DFT results

r²SCAN+rVV10 predicts that the band of the N-H stretch of hydrogen-bonded NH bonded to two Si (2 modes per cell) on a-Si$_3$N$_4$ with NH$_2$ and NH surface densities of 4.3 and 4.3 nm⁻² (cell area 1.2 nm²) (remark: one small patch, and a learned potential made the glass) has an average length of the stretching bonds of 1.015 Å, a k$_∥$ (Cartesian, interatomic, along the bond) of 39.7 eV/Å² and a d(H···N) of 2.07 Å. RPBE//rev-vdW-DF2 gives the reaction Ru(cymene)(chd)* → Ru(cyclo[C(C(CH3)2)CHCHC(CH3)CHCH])(chd)* + H* on Ru(0001) precovered with 5.7 NH per nm² (1.59 nm² cell, chd: 1,3-cyclohexadiene, cymene: p-cymene) (remark: the barrier may be too high, as the path starts above the reactants' lowest state; it binds differently on the clean surface) a TS energy shift, covered minus clean surface, gas-referenced of 1.42 eV. CCSD(T)//ωB97X-D3(BJ) gives the polar dissociation of an isolated CF$_3$CHFCHF$_2$ molecule to CF$_3$CHF⁻ and CHF$_2$⁺ by electron impact (parent molecule: 1,1,1,2,3,3-hexafluoropropane) (remark: not checked against measurements) a thermodynamic energy threshold E$_{thr}$ at 0 K of 11.14 eV. PBEsol ΔSCF on r²SCAN+rVV10 geometries gives a Ge atom (in Cl2Ge; bonded to 2 Cl, and to Si of the surface) of reacted GeCl4 (split into Cl2Ge (on Si) and 2 × Cl (on Si)) on adsorbate-free Si(100) with buckled Si-Si dimers in a p(2×2) arrangement (surface coverage 0.85 nm⁻²) (remark: not checked against measurements; a 3p hole stands in for the 3d one; other products may be lower; less sure, as electrons probably drifted into a level that the hole pulls down) a Ge 3d5/2 core-level shift with respect to Ge bound to 4 Cl atoms in gaseous GeCl$_4$ of -3.61 eV. transition-state theory on optB88-vdW//r²SCAN+rVV10 predicts that bis(ethylcyclopentadienyl)ruthenium adsorbed on a full inhibitor layer of benzotriazole (bound by benzotriazole + OH* → C6H4N3* + H2O; 2.1 per nm²), less one molecule per cell, on amorphous SiO$_2$ with 4.1 OH/nm² (1.45 nm² surface unit cell, gas-phase pressure of 10 Pa) (remark: not checked against measurements; a better pose may have been missed; one patch of a glass that a learned potential made; the reference layer relaxed to a lower form; the slab has a lower form; with estimated vibrations) has a log10 of the fractional coverage of physisorbed or chemisorbed intact molecules in equilibrium with the gas at 250 °C, not counting reactions of -4.0. r²SCAN predicts that a Zn atom (with a share of the trapped electrons; neighbours O at 1.94, 2.02 and 2.49 Å; nearest metal Zn at 2.49 Å; 4.71 Å from the defect) at an O vacancy holding one H (charge -1; as H on metal; the missing O was bonded to 1 In and 2 Zn; nearest metals Zn at 1.8 Å, In at 2.1 Å, Zn at 2.8 Å, Zn at 2.8 Å and Zn at 3.0 Å) in amorphous oxide with a metal composition of In:Ga:Zn = 1:3:6 (remark: not checked against measurements; a learned potential made the glass; it may ionize in a larger cell; metals trap two of the electrons, and in HSE06 such forms are almost never as stable as charge +1; without the cell's charged background, about 0.2 eV higher per unit of positive charge; with the core hole its sign may differ) has an initial-state Zn 1s core-level binding energy shift relative to the Zn average in the defect-free film of 0.55 eV and an initial-state Zn 1s core-level binding energy shift relative to the same atom in the defect-free structure of 0.40 eV. CCSD(T)//ωB97X-D3(BJ) predicts that the gas-phase dissociation Co(SiH3)(CO)2 → Co(CO)2 + SiH3 (remark: not checked against measurements; a ground state's spin is unsure) has a BDE at 0 K of 1.70 eV. r²SCAN gives a Ga atom (bonded to 4 O at 1.81 to 1.90 Å) in amorphous InGaZnO4 (cooled at 270 K/ps) (defect-free, quenched sample 6) (remark: such values missed their lab check; a learned potential made the glass) a ⁷¹Ga NMR quadrupolar coupling parameter C_Q of -12.3 MHz and an EFG asymmetry parameter η of 0.30. one-shot HSE06 on r²SCAN+rVV10 orbitals and geometries predicts that a nonpolar o-phase (Pbcn) HfO$_2$ (001) film with 4 layers of metal ions and vacuum on both sides (indexed with a = 4.9 Å, b = 5.7 Å, c = 5.2 Å, no adsorbates) (remark: not checked against measurements; the k-mesh can miss a band edge) has an ionization energy averaged over both surfaces of 7.65 eV, an electron affinity χ (two-surface average) of 2.49 eV and a computed energy gap (counting any surface states) of 5.2 eV. r²SCAN+rVV10 + transition-state theory with a kT/h prefactor predicts that O-vacancy defect near the interface between GeO$_2$ and Ge(001) (5.1 Å into the amorphous GeO2 from interface 2, total charge 0, reaction: Ge-Ge + H2 → Ge-H + H-Ge) (remark: one path at one site in one model; may include a change elsewhere in the stack; not checked against measurements) has a log10 k$_f$ (k$_f$ in s⁻¹, ZPE-corrected) at 125 °C of -7.0, a log10 k$_f$ (k$_f$ in s⁻¹, ZPE-corrected) at 400 °C of 1.4, a base-10 logarithm of the reverse rate constant (s⁻¹) including zero-point energy at 125 °C of -16.8 and a base-10 logarithm of the reverse rate constant (s⁻¹) including zero-point energy at 400 °C of -4.5. PBEsol on HSE06 geometries predicts that C on O's site next to a vacancy of O in bixbyite In2O3 [Ia-3] (charge +1, spin 1/2, about C1 symmetry, nucleus: In with 1 C at 2.11 Å and 4 O at 2.11 to 2.26 Å, 2.11 Å from the atom with the most spin) (remark: this charge is never the stable one) has an e²Qq/h of ¹¹⁵In of -419 MHz and a net unpaired spin inside the atomic Voronoi polyhedron of -0.004 electrons. harmonic transition-state theory on RPBE//rev-vdW-DF2 predicts that the reaction Al(iPr-amd)Cl* → Al(iPr-amd)* + Cl* on Al-terminated θ-CuAl2(001) (iPr-amd: N,N'-diisopropylacetamidinate) has a log10 of the forward rate coefficient in s⁻¹ at 200 °C of 10.0, a log10 of the forward rate coefficient in s⁻¹ at 300 °C of 10.7, a log10 of the forward rate coefficient in s⁻¹ at 400 °C of 11.2 and a log10 of the reverse reaction rate per site in s⁻¹ at unit coverages and 300 °C of 13.1.